Calculated properties

r2SCAN+rVV10 gives t-HfO2:Cd (P42/nmc) with 6.25% Cd on the cation sublattice and 3.12% charge-compensating V_O on the O sublattice (unstressed, disorder represented by a single Hf30Cd2O62 quasirandom cell) (remark: the tetragonal cell is distorted, and is tetragonal only on average) an effective CN of Cd of 6.3, an average bond length lav of Cd of 2.334 Å, an effective CN of Hf of 6.7, an average bond length lav of Hf of 2.132 Å, an effective CN of O of 3.4 and an average bond length lav of O of 2.139 Å.
r2SCAN+rVV10 gives ZrO2 (polar orthorhombic Pca2₁) doped with Cd on 6.25% of the cation sublattice and charge-balanced by vacancies on 3.12% of O sites (unstressed, disorder represented by a single Zr30Cd2O62 quasirandom cell) an effective CN of Cd of 5.6, an average bond length lav of Cd of 2.280 Å, an effective CN of Zr of 6.6, an average bond length lav of Zr of 2.140 Å, an effective CN of O of 3.4 and an average bond length lav of O of 2.143 Å.